Simulation summary

| formula | space group | system | theory | result | experimental value |
|---|---|---|---|---|---|
| molybdenum monophosphide | P6₃/mmc | -1% biaxial strain in the (0001) plane | GGA-PBEsol | D(E) averaged from about 0.2 eV below to about 0.2 eV above EF 0.420 states/eV per atom; mean Fermi velocity ⟨vF⟩ 6.042 10⁵ m/s; energy relative to the unstrained structure 3.248 meV per atom; mean in-plane stress (negative in compression) -3.740 GPa | - |
| silicon(IV) selenide | P3̄m1 | +1.5% biaxial strain in the (0001) plane | PBEsol+D3(BJ) | direction-averaged hole mass mh (harmonic mean) 0.393 m0 | - |
| B1 neptunium monosulfide | - | +2.4% biaxial strain in the (001) plane | DFT-LDA | mean atomic volume 20.2 Å³/atom | - |
| AlTi₄C₂Te | P6̄m2 | on the lattice of Ti4AlC2Se | WC | D(E) averaged from about 0.2 eV below to about 0.2 eV above EF 0.301 states/eV per atom | - |
| ZrIr₂Co intermetallic | P4/mmm | - | GGA-PBEsol | formation energy -0.54 eV atom⁻¹ | - |
| Co₇SnAl₄ intermetallic | P3̄m1 | - | GGA-PBEsol | magnetization M 0.59 μ_B/atom | - |
| Sc2Pd3Ag | P4mm | - | r²SCAN | bulk modulus 121 GPa | - |
| SrCu2O2 | I41/amd | on the lattice of BaCu2O2 | DFT-LDA | theoretical direct gap Eg,dir 1.655 eV | SrCu2O2 (I41/amd): band gap = 3.2 eV (p-type) |
| V₅Se₄ (vanadium selenide) | I4/m | +0.75% biaxial strain in the (001) plane | PET-MAD-S 1.6 (machine-learned potential) | mean atomic volume 16.0 Å³/atom | - |
| NpRh₂Ge₂ (neptunium rhodium germanide) | I4/mmm | +1.5% uniaxial strain along [001] | DFT-LDA | mean atomic volume 16.7 Å³/atom | - |
| In₃GaAl₂Sb₆ (indium gallium aluminum antimonide) | Cm | Cm order with 67% unlike pairs | PET-MAD-S 1.6 (machine-learned potential) | mean atomic volume 32.0 Å³/atom | - |
| Ba₄BiI₅ (barium bismuth iodide) | Immm | +3.38% shear strain between [010] and [001] | r²SCAN | direction-averaged hole mass mh (harmonic mean) 0.670 m0; energy relative to the unstrained structure 0.610 meV per atom; shearing stress (τ) 0.116 GPa | - |
| ordered Mg₀.₅Cd₀.₅Te | P4̄m2 | - | WC | mean atomic volume 34.2 Å³/atom | - |
| AlPb₂NbO₆ (aluminum lead niobium oxide) | Amm2 | - | HSE | theoretical direct gap Eg,dir 2.502 eV | - |
| FeCo₈ intermetallic | I4/mmm | -1% uniaxial strain along [110] | SevenNet-l3i5 (machine-learned potential) | mean atomic volume 11.0 Å³/atom | - |
| Ba₃BiO (barium bismuth oxide) | Pm3̄m | +1% biaxial strain in the (111) plane | vdW-DF3-opt1 | mean atomic volume 31.8 Å³/atom | - |